{"compound": "Ir4Rh4Mg4Si8H", "space_group": "#42", "system": "non-spin-polarized", "method": "r2SCAN", "volume per atom [Å³/atom]": 15.0}
{"compound": "Nb2Ti3Ge3", "space_group": "#193", "method": "r2SCAN", "heat of formation [eV atom⁻¹]": -0.64}
{"compound": "SiO2: α-quartz with 1 C, 2 O and 1 H added, and 1 Si removed, in charge state +1, structure f70406", "method": "PBEsol", "energy relative to the initial configuration [eV]": 0.02}
{"compound": "vacancy-ordered double perovskite rubidium hexabromostannate", "method": "r2SCAN+rVV10", "volume per atom [Å³/atom]": 33.0}
{"compound": "Ra3Ac4O9", "space_group": "R3", "method": "r2SCAN", "volumetric mass density [g/cc]": 8.15, "atomisation energy per atom [eV atom⁻¹]": 5.90}
{"compound": "RhNiGe", "space_group": "#189", "method": "r2SCAN", "volumetric mass density [g/cc]": 10.07, "ΔE vs. competing phases [meV per atom]": 33, "atomisation energy per atom [eV atom⁻¹]": 5.03, "density of states at the Fermi level [per eV per atom]": 0.50}
{"compound": "Rh3ScBa2", "space_group": "#166", "system": "(10-11) slab", "method": "r2SCAN", "surface energy per unit area [J/m^2]": 0.52}
{"compound": "Fe2UGeSi", "space_group": "#107", "method": "r2SCAN", "volume per atom [Å³/atom]": 16.3}
{"compound": "BaCa3Ti2O9", "space_group": "#26", "method": "r2SCAN", "volume per atom [Å³/atom]": 12.9}
{"compound": "HfN electrode on a bilayer dielectric of 2.2-nm-thick HfO2 and 0.5-nm-thick SiO2 with 1 carbon and 2 nitrogen atoms in the oxygen plane", "method": "PBEsol interface line-up with HSE06 oxide band edges", "effective work function of the gate electrode (Φ_m,eff) [eV]": 4.18}
{"compound": "phosphorus in silicon (001) under iodine at Δμ = −0.38 eV", "method": "LDA", "surface formation energy [J/m^2]": 0.553, "clearing chemical potential [eV]": -1.19, "avg. surface stress [N/m]": -0.0825, "separation from the nearest phase boundary [eV]": 0.78}
{"compound": "CaSnAs2", "space_group": "I4/mcm", "method": "HSE06", "calculated minimum direct band gap [eV]": 0.81}